Calculated properties

Ga3AlP4 [P-43m], Cr on Ga's site, an ordered alloy; DD-RSH-CAM (remark: this method missed its lab check on levels); zero phonon line (electron capture at charge 0): 1.56 eV; relaxation energy (electron capture at charge 0): 0.23 eV; mean phonon energy (electron capture at charge 0): 37 meV; lower bound on the Huang Rhys factor (electron capture at charge 0): 6.1; classical barrier to nonradiative capture (electron capture at charge 0): 1.97 eV; emission peak if radiative (electron capture at charge 0): 1.33 eV
amorphous hydrogenated silicon carbide (a-SiC:H) containing 42 at.% hydrogen (Si40C44H60 model), reaction Si-Si + CH3OH → Si-OCH3 + H-Si of one molecule with one Si-Si bond, mean over 3 typical bonds; rev-vdW-DF2 on r2SCAN+rVV10 geometries (remark: the same calculation in r2SCAN+rVV10 missed its lab check on reaction energies; the glass is a bond-switching model; many such bonds gave no path); reaction energy (from the free gas and the empty glass, negative if favourable): 0.86 eV
AuAl2 [Fm-3m, cubic], manganese impurity atoms dissolved, rich limits set by the pure elements or spontaneous vacancies, ignoring other compounds; optB86b-vdW on r2SCAN geometries (remark: the same calculation in r2SCAN missed its lab check); equilibrium activation energy of diffusion by Al vacancies, from its most stable site (Au-rich): 2.00 eV; equilibrium activation energy of diffusion by Al vacancies, from its most stable site (Al-rich): 3.29 eV
interstitial Ir in amorphous Na2Si2O5, Fermi level at mid-gap; r2SCAN (remark: not checked against measurements; a learned potential made the glass); most stable charge state: 2 e
monoclinic HfO2 [P21/c, monoclinic], Ti substituting for Hf adjacent to an O vacancy, on the O site with 3 Hf neighbours at a mean 2.08 Å, net spin 0 μB at charge +2 and 1 μB at charge +1; HISS (remark: such values missed their lab check); vertical emission energy if radiative (electron capture at charge +2): 2.12 eV; vertical photoionization energy (electron release from charge +1): 4.45 eV
clean Si0.75Ge0.25(001)-2×1, band of the wag of PH2 bonded to Si (one mode per cell) at the reacting site after the step PH3(g) → PH2* + H* (at the two atoms of one dimer (bare Si and bare Si)), 2.4 nm² cell; PBEsol (remark: not checked against measurements; the product may have lower forms; rough, from few k-points); infrared intensity (per cell, summed over both in-plane directions): 97 km/mol
Al2SbAs [P-4m2, tetragonal], Re substituting for Al, an ordered alloy; HSE06; highest stable charge: 1 e; lowest stable charge: 0.00 e
the reaction CH2CHCH2* → CH2CHCH* + H* on Rh(100); RPBE//rev-vdW-DF2 (remark: not checked against measurements); reaction energy (each species adsorbed separately): 0.02 eV
amorphous gallium zinc oxide with an atomic Ga:Zn ratio of 1:1, Ga atom (bonded to 4 O; 3.12 Å from the defect) at an O vacancy holding one H (charge +1; as H on metal; the missing O was bonded to 1 Ga and 3 Zn; nearest metals Zn at 2.0 Å, Zn at 2.0 Å, Ga at 2.1 Å, Zn at 2.1 Å and Ga at 3.2 Å); LAK on r2SCAN geometries (remark: such values missed their lab check; a learned potential made the glass); quadrupole coupling C_Q of ⁷¹Ga: 19.1 MHz
(10-10)-oriented ruthenium with 17.4 × 10¹⁴ oxygen atoms/cm² added to its bare surface, recoil ejection of O from the surface, kick along the outward normal to the O atom, which has 2 O-Ru bonds to the surface and is outermost, 0.92 nm² cell at 0 K; PBEsol on r2SCAN geometries (remark: the same calculation in r2SCAN missed its lab check on differences between elements' cohesive energies); frozen-atom removal energy (to take neutral O far away with every atom frozen): 6.73 eV
amorphous indium gallium oxide with an atomic In:Ga ratio of 3:1, In atom (bonded to 6 O; 3.58 Å from the defect) at interstitial H (charge +1; as a hydroxyl; nearest metals Ga at 2.4 Å, In at 2.6 Å, In at 2.7 Å, In at 3.4 Å and In at 3.6 Å); HSE06 on r2SCAN geometries (remark: such values missed their lab check, which had only other elements; a learned potential made the glass); quadrupole coupling C_Q of ¹¹⁵In: 329 MHz
Ruddlesden-Popper Sr4Zr3O10, (001) film at 0% biaxial strain, space group P21/c, the ideal Ruddlesden-Popper cell's axes a ≤ b; PBEsol (remark: the same calculation in PBEsol on the r2SCAN+rVV10 structure missed its lab check; the Ruddlesden-Popper cell can't hold tilts that may lower it); optical permittivity along a: 4.46; optical permittivity along b: 4.46; optical permittivity along c: 4.41
amorphous gallium zinc oxide with an atomic Ga:Zn ratio of 5:1, O atom (of a hydroxyl; neighbours Ga at 1.91 Å (which has 5 O), Ga at 1.95 Å (3 O); H at 1.007 Å; 1.01 Å from the defect) at interstitial H (charge -1; as a hydroxyl; nearest metals Ga at 2.4 Å, Ga at 2.5 Å, Ga at 2.6 Å, Ga at 2.6 Å and Ga at 2.9 Å); LAK ΔSCF on r2SCAN geometries (remark: a learned potential made the glass; metals trap two of the electrons; includes a lasting rearrangement of the glass; without the cell's charged background, about 0.2 eV higher per unit of positive charge); core-level O 1s binding-energy shift (relative to its element's mean in the defect-free film): 1.05 eV
InMe3 adsorbed on zinc-blende ZnS(110), with one H2S for each top Zn, a third of them split into SH and H, coverage 0.82 per nm², intact; HSE06-D3//r2SCAN+rVV10 (remark: not checked against measurements); adsorption energy (negative if bound): -0.94 eV
a-InGaZnO (In:Ga:Zn = 1:1:2), O atom (bonded to 2 In and 1 Zn at 1.93 to 2.07 Å), defect-free, quenched sample 7; HSE06 on r2SCAN geometries (remark: such values missed their lab check; a learned potential made the glass); quadrupole coupling C_Q of ¹⁷O: 3.88 MHz
amorphous Al2O3 on amorphous InGaZnO4, O vacancy with added S (charge 0; 1.6 Å into the amorphous InGaZnO4 from the interface; nearest its centre are S at 0.0 Å, Ga at 2.3 Å and In at 2.5 Å) in a stack; PBEsol on HSE06 geometries (remark: atoms' shifts narrowly missed their lab check; one small model of the interface); initial-state O 1s binding-energy shift caused by the defect (mean over 2 atoms 3.0 Å from the defect's centre, the higher in value of 2 sorts there): -0.06 eV; initial-state Ga 2p binding-energy shift caused by the defect (one atom 3.0 Å from the defect's centre): 0.14 eV; initial-state O 1s binding-energy shift caused by the defect (one atom 3.1 Å from the defect's centre): 0.24 eV; initial-state O 1s binding-energy shift caused by the defect (one atom 3.2 Å from the defect's centre, the lower in value of 2 sorts there): 0.18 eV; initial-state O 1s binding-energy shift caused by the defect (one atom 3.2 Å from the defect's centre, the higher in value of 2 sorts there): 0.53 eV; initial-state O 1s binding-energy shift caused by the defect (one atom 3.3 Å from the defect's centre): 0.06 eV
pristine anatase TiO2(101), etch step F2(g) → F (on 1 O) + F (on 1 Ti) (F2 breaking its F-F bond), 1.16 nm² cell; rev-vdW-DF2//r2SCAN+rVV10 (remark: not checked against measurements); adsorption energy before reaction (negative if bound): -0.22 eV; reaction energy (from the separated reactants to the product): -1.97 eV
hydrogen interstitial near the interface between monoclinic ZrO2(001) and amorphous SiO2, 1.5 Å into the amorphous SiO2 from interface 1, bonded to 1 O at charge +1, bonded to 1 Si at charge -1; HSE06 (remark: one site in one model; includes a wider rearrangement of the stack; the H stays a proton, with its electrons on the stack's own atoms; not converged with the cell's size; its depth differs with its charge; this method missed its lab check); effective correlation energy U (charge 0): -2.04 eV
reaction 5 Ti(CH3)Cl3(g) + 54 SiH2I2(g) → Ti5Si3(s) + 36 SiHI3(g) + 15 SiH3Cl(g) + 11 H2(g) + 5 CH4(g); ωB97M-V with measured sublimation enthalpies and rev-vdW-DF2's formation energy of the solid (remark: this method missed its lab check); reaction enthalpy at 298 K: -7.16 eV
transition state 2 along the aqueous HF + HCl pathway cleaving Si-N in Si(NH2)(OH)2-NHSiH3, a cluster representing silicon nitride, 3 further explicit waters, etchant at 1 mol/L, its parts already together, associative path; at this point: H transfer; ωB97M-V/SMD//B3LYP-D4; Si-N Wiberg bond order (bond to the leaving group): 0.61; intrinsic atomic orbital charge on the central Si: 1.87 e; intrinsic atomic orbital charge on the leaving N: -1.08 e
amorphous In-Ga-Zn oxide (In:Ga:Zn = 2:1:3), Ga atom (bonded to 4 O; 2.67 Å from the defect) at interstitial H (charge -1; as a hydroxyl; nearest metals Zn at 2.5 Å, Zn at 2.5 Å, In at 2.7 Å, Ga at 2.7 Å and Zn at 3.2 Å); HSE06 on r2SCAN geometries (remark: such values missed their lab check; a learned potential made the glass; it may ionize in a larger cell; metals trap two of the electrons, and in HSE06 such forms are almost never as stable as charge +1); quadrupole coupling C_Q of ⁷¹Ga: -24.4 MHz
low-density a-InGaZnO4 (ρ = 5.24 g/cm³), O atom (neighbours Zn at 1.90 Å (which has 4 O), In at 2.04 Å (4 O), In at 2.15 Å (5 O); 2.36 Å from the defect) at an O vacancy with one H 4.1 Å away (charge 0; as H on metal; the missing O was bonded to 2 In and 1 Zn; the metals nearest to the vacant site are In at 1.8 Å, In at 1.9 Å, Zn at 2.2 Å, Zn at 2.5 Å and In at 3.5 Å); r2SCAN (remark: not checked against measurements; a learned potential made the glass; this form is never the stable one in HSE06); isotropic ¹⁷O hyperfine coupling: -41.1 MHz; principal ¹⁷O hyperfine value (smallest in size): -25.1 MHz; principal ¹⁷O hyperfine value (middle in size): -25.3 MHz; principal ¹⁷O hyperfine value (largest in size): -72.8 MHz
tetragonal MoSi2(110) surface (Mo/Si-terminated) containing one Sb-on-Si point defect at a depth of 2.3 Å; rev-vdW-DF2; height of Sb above the clean surface's top atoms: -2.19 Å; displacement of Sb from the lattice site: 0.08 Å; distance from Sb to the nearest Mo: 2.62 Å; distance from Sb to the nearest Si: 2.70 Å; Bader charge of Sb: 0.03 e; largest displacement of a host atom: 0.29 Å
Pd(100) + 3.3 Cl/nm² (adsorbed on the bare surface), 1.21 nm² cell; r2SCAN+rVV10 (remark: from a provisional projection; its electronic state is in doubt; r2SCAN+rVV10's magnetism here may be an artefact); mean ICOHP of the intact back bonds to Pd before the modification (surface Pd bonded to 1 Cl of the added atoms): -0.94 eV; mean ICOHP of the intact back bonds to Pd after the modification (surface Pd bonded to 1 Cl of the added atoms): -0.87 eV